Compound & Symmetry & System & Functional & Remark & ⁴⁷Ti QCC [MHz] \\
\hline
rutile TiO2 & P42/mnm & Os on Ti's site, charge +2, spin 1, about C2h symmetry, nucleus: Ti with 6 O at 1.84 to 2.09 Å, 3.05 Å from the atom with the most spin, mean of 2 alike & r2SCAN on HSE06 geometries & not checked against measurements & -14.2 \\